Computed values

r²SCAN gives ScRh₆Ir in Fm3̄m an interband ε2 (3 eV) of 14 and an interband ε2 (5 eV) of 7.3.

r²SCAN predicts that Au₃In₂Sb₂ in C2/m has an interband ε2 (0.5 eV) of 62, an interband ε2 (0.75 eV) of 58, an interband ε2 (1 eV) of 41, an interband ε2 (1.25 eV) of 35, an interband ε2 (1.5 eV) of 34 and an interband ε2 (2 eV) of 25.